First-principles data

| compound | case | functional | remark | vacuum level shift on adsorption [eV] |
|---|---|---|---|---|
| HfCp(NMe2)3 adsorbed on bare Si(100), with buckled dimers (p(2×2)) | coverage 0.85 per nm², intact | r²SCAN+rVV10 | partly dissociated, with a bond stretched by over 18% | -1.67 |